{"compound": "Co2CuAg4Al", "space_group": "P4mm", "method": "r2SCAN", "remark": "doubtful: the cell and its end members may not have kept one structure", "energy of mixing from Co2Cu5Al and Co2Ag5Al in the Pmm2 structure [meV/atom]": 53.98}